First-principles data

| compound | space group | case | theory | remark | result |
|---|---|---|---|---|---|
| InP | P63mc | slip by 1/3[1-100] on (0001), in the glide set | PBEsol on r²SCAN geometries | not checked against measurements | unstable stacking-fault energy, relaxed only along the normal 1101 mJ/m²; generalised stacking fault energy at complete slip, with relaxation restricted to the normal direction -5.5 mJ/m² |
| indium(III) arsenide | F4̄3m | slip by 1/6[112̄] on the (111) plane, glide set, free-electron concentration of 10×10²⁰ cm⁻³ | LDA on r²SCAN geometries | not checked against measurements | unstable stacking-fault energy, relaxed only along the normal 1086 mJ/m²; generalised stacking fault energy at complete slip, with relaxation restricted to the normal direction 46.6 mJ/m² |
| AlN | P63mc | slip by 1/3[1-100] on (0001), in the glide set, with 2×10²⁰ free holes per cm³ | HSE06 on r²SCAN geometries | not checked against measurements | unstable stacking-fault energy, relaxed only along the normal 2394 mJ/m²; generalised stacking fault energy at complete slip, with relaxation restricted to the normal direction 229 mJ/m² |
| tricopper germanide | Pmmn | glide by [001] on the (010) slip plane, glide-plane interlayer distance 2.08 Å, b the shortest and a the longest cell axis | PBEsol on r²SCAN geometries | not checked against measurements | unstable stacking-fault energy, relaxed only along the normal 941 mJ/m² |
| aluminium arsenide | F4̄3m | slip by 1/6[112̄] on the (111) plane, glide-set slip next to an existing ISF, twinning path | r2SCAN | not checked against measurements | γus (normal relaxation only, referenced to perfect crystal) 1357 mJ/m²; u_max/u_slip on the γ-line, with relaxation only perpendicular to the slip plane 0.5; τ_max (relaxed only along the normal) 18.77 GPa; total fault energy after complete slip with respect to the perfect lattice (normal relaxation only) 23.8 mJ/m² |
| Si | Fd-3m | slip by 1/2[1-10] on (111), in the shuffle set | HSE06 on r²SCAN geometries | not checked against measurements; the cell has little or no gap | unstable stacking-fault energy, relaxed only along the normal 1927 mJ/m² |
| RhAl | Pm-3m | slip by 1/2[1-11] on (110), under 2% tensile biaxial strain in the plane | r2SCAN | not checked against measurements; the energy rises all the way to the end | unstable stacking-fault energy, relaxed only along the normal 1439 mJ/m²; u_max/u_slip on the γ-line, with relaxation only perpendicular to the slip plane 1 |
| osmium | P6₃/mmc | slip by 1/3[1̄21̄0] on the (101̄0) plane, biaxially stretched by 2% in the plane | LDA on r²SCAN geometries | not checked against measurements; the true top may lie between two points | γ_usf, relaxed parallel as well as perpendicular to the slip plane 1632 mJ/m² |
| ruthenium metal | P6₃/mmc | slip by 1/3[1̄1̄23] on the (112̄2) plane | PBEsol on r²SCAN geometries | not checked against measurements | γ_usf, relaxed parallel as well as perpendicular to the slip plane 2375 mJ/m² |
| hafnium metal | P6₃/mmc | slip by 1/3[1̄21̄0] on the (101̄0) plane, 3% out-of-plane compression, with work against the resulting constant stress counted in the energy | RPBE on r²SCAN geometries | not checked against measurements | unstable stacking-fault energy, relaxed only along the normal 498 mJ/m² |
| ZnTe | F-43m | slip by 1/2[1-10] on (111), in the shuffle set, with 10×10²⁰ free holes per cm³ | PBEsol on r²SCAN geometries | not checked against measurements | unstable stacking-fault energy, relaxed only along the normal 691 mJ/m² |
| zinc(II) selenide | F4̄3m | slip by 1/2[11̄0] on the (111) plane, shuffle set, normal strain of +3% (positive = tensile), energies as enthalpies at that constant normal stress | HSE06 on r²SCAN geometries | not checked against measurements | γ_usf, relaxed parallel as well as perpendicular to the slip plane 764 mJ/m² |
| zinc(II) sulfide | F4̄3m | slip by 1/6[112̄] on the (111) plane, glide set, p = 10×10²⁰ cm⁻³ | HSE06 on r²SCAN geometries | not checked against measurements | unstable stacking-fault energy, relaxed only along the normal 665 mJ/m²; generalised stacking fault energy at complete slip, with relaxation restricted to the normal direction 6.5 mJ/m² |
| carborundum | P6₃mc | glide by [0001] on the (101̄0) slip plane, interlayer distance across the slip plane: 1.78 Å | PBEsol on r²SCAN geometries | not checked against measurements | unstable stacking-fault energy, relaxed only along the normal 4355 mJ/m² |
| metallic lead | Fm3̄m | slip by 1/2[11̄0] on the (111) plane | RPBE on r²SCAN geometries | not checked against measurements | γ_usf, relaxed parallel as well as perpendicular to the slip plane 54.3 mJ/m² |
| germanium oxide | P4₂/mnm | glide by [001] on the (010) slip plane, interlayer distance across the slip plane: 0.49 Å | r2SCAN | not checked against measurements; the crystal came apart on this path, so it's no barrier to slip | γ_usf, relaxed parallel as well as perpendicular to the slip plane 2280 mJ/m²; fractional slip displacement at the energy maximum, with lateral as well as normal relaxation 0.5 |
| nickel disilicide | Fm3̄m | slip by 1/2[11̄0] on the (111) plane, slip between the closely spaced atomic planes, d = 0.78 Å | LDA on r²SCAN geometries | not checked against measurements | unstable stacking-fault energy, relaxed only along the normal 2385 mJ/m² |
| cobalt disilicide | Fm3̄m | slip by 1/2[11̄0] on the (111) plane, slip between the closely spaced atomic planes, d = 0.77 Å | PBEsol on r²SCAN geometries | not checked against measurements | unstable stacking-fault energy, relaxed only along the normal 3174 mJ/m² |
| gallium(III) phosphide | P6₃mc | slip by 1/3[1̄1̄23] on the (112̄2) plane, interlayer distance across the slip plane: 1.23 Å | LDA on r²SCAN geometries | not checked against measurements | unstable stacking-fault energy, relaxed only along the normal 2129 mJ/m² |
| SnAg₃ | Pmmn | glide by [100] on the (010) slip plane, glide-plane interlayer distance 2.40 Å, b the shortest and a the longest cell axis | r2SCAN | not checked against measurements | γ_usf, relaxed parallel as well as perpendicular to the slip plane 251 mJ/m²; fractional slip displacement at the energy maximum, with lateral as well as normal relaxation 0.38 |
| titanium | P6₃/mmc | slip by 1/3[11̄00] on the (0001) plane | LDA on r²SCAN geometries | not checked against measurements | unstable stacking-fault energy, relaxed only along the normal 397 mJ/m²; generalised stacking fault energy at complete slip, with relaxation restricted to the normal direction 334 mJ/m² |
| GaN | F-43m | slip by 1/2[110] on (001), between atomic planes 1.12 Å apart | PBEsol on r²SCAN geometries | not checked against measurements | γ_usf, relaxed parallel as well as perpendicular to the slip plane 4590 mJ/m² |
| hafnium mononitride | Fm3̄m | slip by 1/2[11̄0] on the (111) plane | RPBE on r²SCAN geometries | not checked against measurements | unstable stacking-fault energy, relaxed only along the normal 1731 mJ/m² |
| V2AlC | P63/mmc | slip by 1/3[2-1-10] on (01-10), between atomic planes 0.83 Å apart | RPBE on r²SCAN geometries | not checked against measurements | γ_usf, relaxed parallel as well as perpendicular to the slip plane 2630 mJ/m² |